Simulation summary

Fe-Pt-Ni compound Fe4PtNi3 in Cmmm | MACE-MPA-0 (machine-learned potential) | average volume per atom: 12.1 Å³/atom
NaAgLi2H8N4 in C2, +3.6% uniaxial strain along [001] | DFT-PBEsol | average volume per atom: 9.7 Å³/atom
calcium copper sulfide CaCuS2 in P4/mmm | SevenNet-0 (machine-learned potential) | single-crystal elastic constant C44: 6.10 GPa | Poisson's ratio (Voigt–Reuss–Hill average): 0.368
CuAu-ordered Ga2PAs in P-4m2 | DFT-r2SCAN | calculated lowest direct band-gap energy E_dir: 1.540 eV [experiment: GaP0.5As0.5 (alloy, F-43m): smallest direct gap = 2.04 eV (polycrystal, 1e+17 carriers per cm³, 300 K, electroreflectance)]
L12 Ni3Fe in Pm-3m | EAM (force field) | longitudinal wave velocity of the polycrystalline aggregate: 5.394 km/s | transverse sound velocity vt of the polycrystalline aggregate: 2.838 km/s | Debye temperature (elastic): 423.6 K [experiment: Ni3Fe (phase not stated): Debye temperature = 400 K (calorimetric, approximate value, specific heat)]
potassium tantalum oxide K3TaO8 in I-42m, +1.5% biaxial strain in the (001) plane, other dimensions held | DFT (LDA) | conduction-band effective mass: 1.43 m0
Pd-Ga compound Pd7Ga3 in C2/m, -2% biaxial strain in the (001) plane | PET-OMAD-S (machine-learned potential) | ΔE vs. the undeformed cell: 9.777 meV atom⁻¹ | average in-plane normal stress (+ tensile, − compressive): -5.559 GPa
tungsten molybdenum nitride WMoN2 in Pmm2, +0.75% uniaxial strain along [100] | DFT-PBE | average DOS within approximately ±0.2 eV of the Fermi level: 0.538 states/eV per atom | avg. Fermi velocity vF: 5.306 10⁵ m/s | ΔE vs. the undeformed cell: 0.916 meV atom⁻¹ | longitudinal stress in uniaxial tension (+) or compression (−): 3.838 GPa
4H-SiC, +1.5% biaxial strain in the (0001) plane | GW (G0W0 from PBE) | calculated bandgap energy: 3.00 eV [experiment: unstrained SiC (4H, P63mc): band gap = 3.23 eV (300 K)]
GeBiInTe4, sheet | DFT-HSE06 | calculated bandgap energy: 0.31 eV
TiWC2 in R-3m | MACE-MPA-0 (machine-learned potential) | average volume per atom: 10.2 Å³/atom
TiSTe, nanosheet, -0.75% uniaxial strain in its plane, at right angles to a shortest lattice vector | PET-OMat-S (machine-learned potential) | ΔE vs. the undeformed cell: 0.342 meV atom⁻¹ | 2D uniaxial stress σ (positive in tension): -0.406 N/m